Calculated properties

With PBEsol, we obtain for VAu3 (P4/nmm) a N(E) within ~0.2 eV of E_F of 0.722 states/eV per atom, a Hill-averaged shear modulus G_H of 34.15 GPa, a polycrystalline Young's modulus (Hill) of 96.28 GPa, an elastic constant C11 of 192.3 GPa, an elastic constant C12 of 176.6 GPa and an elastic constant C13 of 168.1 GPa.